crystal & symmetry & case & method & result \\
\hline
γ-TaNO & - & Ge$_\text{Ta}$ (next to 3 N and 3 O), 1/12 substitution & HSE06 & lattice constant a 12.88 Å; lattice constant b 3.851 Å; lattice constant c 6.715 Å; mean distance from the doped site to its 6 nearest neighbours 2.025 Å; change in volume per atom -0.851 % \\
YNi$_4$As$_2$ & P4$_2$/mnm & - & r2SCAN & lattice constant a 7.213 Å; lattice constant c 3.732 Å \\
Ba$_2$SrGa & P4/mmm & K$_\text{Ba}$, 1/16 substitution & r2SCAN & lattice constant a 4.194 Å; lattice constant c 10.70 Å; mean distance from the doped site to its 13 nearest neighbours 4.073 Å; change in volume per atom 0.168 % \\
Ba2NiTe4O10Cl2 & P-1 & - & HSE06 & lattice constant a 5.564 Å; lattice constant b 7.809 Å; lattice constant c 8.989 Å \\